| Crystal | Case | Theory | Remark | Result |
|---|---|---|---|---|
| the reaction Nb(CH3O)3* → Nb(CH3O)2* + CH3O* on Si-terminated NbSi2(10-12) | - | harmonic transition-state theory on optB88-vdW//rev-vdW-DF2 | the same calculation in rev-vdW-DF2 missed its lab check on barriers; the surface itself rearranges | lg(k_fwd/s⁻¹) at 200 °C 10.8; lg(k_fwd/s⁻¹) at 300 °C 11.2; lg(k_fwd/s⁻¹) at 400 °C 11.4; log10 of the reverse rate coefficient in s⁻¹ per surface site at 300 °C, for unit coverages of the reacting species 6.9 |
| the reaction Co(Me-amd)2* → Co(Me-amd)* + Me-amd* on Co/Si-terminated CoSi(100) | Me-amd: N,N'-dimethylacetamidinate | harmonic transition-state theory on r²SCAN+rVV10//rev-vdW-DF2 | the same calculation in rev-vdW-DF2 missed its lab check on barriers; the energy of spin polarization is rev-vdW-DF2's; may be bound too weakly, as this method favours another spin; the barrier may be far too high, as the path may not begin at the reactant's lowest pose; DFT didn't follow the whole path; the slab's lower magnetic state isn't used | lg(k_fwd/s⁻¹) at 200 °C -2.5; lg(k_fwd/s⁻¹) at 300 °C 0.4; lg(k_fwd/s⁻¹) at 400 °C 2.4; log10 of the reverse rate coefficient in s⁻¹ per surface site at 300 °C, for unit coverages of the reacting species -1.4; log10 of the reactive sticking probability at 300 °C 0.0 |
| formation of MoO(NH2)* and H* from MoO(NH3)* on the Mo/N-terminated β-Mo2N(001) slab | - | harmonic transition-state theory on RPBE//rev-vdW-DF2 | - | lg(k_fwd/s⁻¹) at 200 °C 7.1; lg(k_fwd/s⁻¹) at 300 °C 8.0; lg(k_fwd/s⁻¹) at 400 °C 8.7; log10 of the reverse rate coefficient in s⁻¹ per surface site at 300 °C, for unit coverages of the reacting species -1.3 |
| Cl abstraction from Cp2ScCl* by AlCl2* yielding Cp2Sc* and AlCl3* on the Al/Sc termination of Al3Sc(111) | - | harmonic transition-state theory on optB88-vdW//rev-vdW-DF2 | the same calculation in rev-vdW-DF2 missed its lab check on barriers | base-10 logarithm of the per-site forward rate constant in s⁻¹ at 200 °C and unit coverages 8.2; base-10 logarithm of the per-site forward rate constant in s⁻¹ at 300 °C and unit coverages 8.9; base-10 logarithm of the per-site forward rate constant in s⁻¹ at 400 °C and unit coverages 9.5; log10 of the reverse rate coefficient in s⁻¹ per surface site at 300 °C, for unit coverages of the reacting species 11.7 |
| breakup of surface-bound SiF2 into surface-bound SiF and F fragments on (021)-oriented, Si-terminated C49 TiSi2 (crystal axes chosen so that a < c < b) | - | harmonic transition-state theory on optB88-vdW//rev-vdW-DF2 | the same calculation in rev-vdW-DF2 missed its lab check on barriers | lg(k_fwd/s⁻¹) at 200 °C 4.0; lg(k_fwd/s⁻¹) at 300 °C 5.6; lg(k_fwd/s⁻¹) at 400 °C 6.6; log10 of the reverse rate coefficient in s⁻¹ per surface site at 300 °C, for unit coverages of the reacting species 5.3; log10 of the reactive sticking probability at 300 °C 0.0 |
| dissociation step cyclo[CH(O)CHCHCHCHCH]_ads → C6H6_ads + O_ads on the Ru(0001) slab | - | harmonic transition-state theory on optB88-vdW//rev-vdW-DF2 | the same calculation in rev-vdW-DF2 missed its lab check on barriers | lg(k_fwd/s⁻¹) at 200 °C 8.5; lg(k_fwd/s⁻¹) at 300 °C 9.3; lg(k_fwd/s⁻¹) at 400 °C 9.9; log10 of the reverse rate coefficient in s⁻¹ per surface site at 300 °C, for unit coverages of the reacting species -3.5 |
| the reaction Al(CH3CH(CH2)CH3)3I* → Al(CH3CH(CH2)CH3)3* + I* on Al-terminated Al3Ta(110) | - | harmonic transition-state theory on RPBE//rev-vdW-DF2 | only an estimate, as no saddle converged | lg(k_fwd/s⁻¹) at 200 °C 10.4; lg(k_fwd/s⁻¹) at 300 °C 10.8; lg(k_fwd/s⁻¹) at 400 °C 11.2; log10 of the reverse rate coefficient in s⁻¹ per surface site at 300 °C, for unit coverages of the reacting species 13.1 |
| Mo(PF3)* → Mo* + PF3* on the Mo(110) surface | - | harmonic transition-state theory on rev-vdW-DF2 | this method missed its lab check on barriers; no saddle, as the path falls straight to the products | lg(k_fwd/s⁻¹) at 200 °C 9.9; lg(k_fwd/s⁻¹) at 300 °C 10.3; lg(k_fwd/s⁻¹) at 400 °C 10.6; log10 of the reverse rate coefficient in s⁻¹ per surface site at 300 °C, for unit coverages of the reacting species 12.4 |
| the reaction CH2C(O)O* + O* → CHC(O)O* + OH* on Rh(111) | - | harmonic transition-state theory on r²SCAN+rVV10//rev-vdW-DF2 | the same calculation in rev-vdW-DF2 missed its lab check on barriers; the slab's lower magnetic state isn't used | base-10 logarithm of the per-site forward rate constant in s⁻¹ at 200 °C and unit coverages -4.8; base-10 logarithm of the per-site forward rate constant in s⁻¹ at 300 °C and unit coverages -1.6; base-10 logarithm of the per-site forward rate constant in s⁻¹ at 400 °C and unit coverages 0.6; log10 of the reverse rate coefficient in s⁻¹ per surface site at 300 °C, for unit coverages of the reacting species 2.5 |
| the reaction Al(dmap)I2* → Al(dmap)I* + I* on Al-terminated θ-CuAl2(001) | dmap: 1-dimethylamino-2-propoxide | harmonic transition-state theory on r²SCAN+rVV10//rev-vdW-DF2 | the same calculation in rev-vdW-DF2 missed its lab check on barriers | lg(k_fwd/s⁻¹) at 200 °C 11.4; lg(k_fwd/s⁻¹) at 300 °C 11.5; lg(k_fwd/s⁻¹) at 400 °C 11.7; log10 of the reverse rate coefficient in s⁻¹ per surface site at 300 °C, for unit coverages of the reacting species 10.4; log10 of the reactive sticking probability at 300 °C 0.0 |
| reaction MoCp2* → Mo(cyclo[CCHCHCHCH])(Cp)* + H* on Si-terminated Mo3Si(110) | - | harmonic transition-state theory on r²SCAN+rVV10//rev-vdW-DF2 | the same calculation in rev-vdW-DF2 missed its lab check on barriers | lg(k_fwd/s⁻¹) at 200 °C 9.7; lg(k_fwd/s⁻¹) at 300 °C 10.4; lg(k_fwd/s⁻¹) at 400 °C 10.9; log10 of the reverse rate coefficient in s⁻¹ per surface site at 300 °C, for unit coverages of the reacting species 2.6 |
| the reaction Ti(N(CH3)2)3* → Ti(N(CH3)2)2* + N(CH3)2* on Al-terminated Al3Ti(110) | - | harmonic transition-state theory on rev-vdW-DF2 | this method missed its lab check on barriers; the program warned about an electronic state | lg(k_fwd/s⁻¹) at 200 °C 1.9; lg(k_fwd/s⁻¹) at 300 °C 3.7; lg(k_fwd/s⁻¹) at 400 °C 5.0; log10 of the reverse rate coefficient in s⁻¹ per surface site at 300 °C, for unit coverages of the reacting species 1.9 |
| H transfer from adsorbed SiH3Cl to the Ni/Si-terminated NiSi(010) surface (unit cell with b < a < c) to give SiH2Cl* and H* | - | harmonic transition-state theory on RPBE//rev-vdW-DF2 | - | lg(k_fwd/s⁻¹) at 200 °C 11.8; lg(k_fwd/s⁻¹) at 300 °C 12.1; lg(k_fwd/s⁻¹) at 400 °C 12.2; log10 of the reverse rate coefficient in s⁻¹ per surface site at 300 °C, for unit coverages of the reacting species 7.0; log10 of the reactive sticking probability at 300 °C -2.8 |
| reaction H2* + I* → HI* + H* on Cu(111) | - | harmonic transition-state theory on rev-vdW-DF2 | this method missed its lab check on barriers; probably too high; only an estimate, as no saddle converged | base-10 logarithm of the per-site forward rate constant in s⁻¹ at 200 °C and unit coverages -2.4; base-10 logarithm of the per-site forward rate constant in s⁻¹ at 300 °C and unit coverages -0.2; base-10 logarithm of the per-site forward rate constant in s⁻¹ at 400 °C and unit coverages 1.3; log10 of the reverse rate coefficient in s⁻¹ per surface site at 300 °C, for unit coverages of the reacting species 12.8 |
| SiBr3* → SiBr2* + Br* on the Si-terminated tetragonal WSi2(112) surface | - | harmonic transition-state theory on rev-vdW-DF2 | this method missed its lab check on barriers; the saddle has no imaginary mode on a rigid slab; the saddle is mainly another motion than the bond's breaking | lg(k_fwd/s⁻¹) at 200 °C 11.1; lg(k_fwd/s⁻¹) at 300 °C 11.3; lg(k_fwd/s⁻¹) at 400 °C 11.4; log10 of the reverse rate coefficient in s⁻¹ per surface site at 300 °C, for unit coverages of the reacting species 6.7 |
| CH3C* dissociation into CH3* and C* on the Al/Ni-terminated NiAl(110) surface | - | harmonic transition-state theory on optB88-vdW//rev-vdW-DF2 | the same calculation in rev-vdW-DF2 missed its lab check on barriers | lg(k_fwd/s⁻¹) at 200 °C -1.9; lg(k_fwd/s⁻¹) at 300 °C 0.7; lg(k_fwd/s⁻¹) at 400 °C 2.6; log10 of the reverse rate coefficient in s⁻¹ per surface site at 300 °C, for unit coverages of the reacting species 7.1 |